First-principles data

With r²SCAN+rVV10, we obtain for MoO2Cl2 adsorbed on a full inhibitor layer of butylamine (bound by BuNH2 → C4H10N* + ½ H2; 5.9 per nm²), less one molecule per cell, on clean (110) facet of Mo (1.54 nm² periodic slab model) (remark: it binds more strongly between the inhibitors; the adsorbed precursor is ionized, so this holds only at about one per cell) a shortest distance from the molecule's O to an inhibitor's H of 2.37 Å, a height of the precursor's Mo above the undisturbed layer's top heavy atom of 1.0 Å and a net Bader charge of the adsorbed molecule of -0.53 e.
With r²SCAN+rVV10, we obtain for RuO4 adsorbed on a full inhibitor layer of butylphosphonic acid (bound by BuPO3H2 + OH* → PC4H10O3* + H2O; 0.7 per nm²) on methyl-terminated amorphous SiO₂ with residual OH (2.8 Si-CH₃ and 1.4 OH per nm²), a model of SiOCH (1.45 nm² periodic slab model) (remark: one patch of a glass that a learned potential made; the slab may have a lower form) a shortest distance from the molecule's O to an inhibitor's H of 2.05 Å, a height of the precursor's Ru above the undisturbed layer's top heavy atom of 0.1 Å and a net Bader charge of the adsorbed molecule of -0.03 e.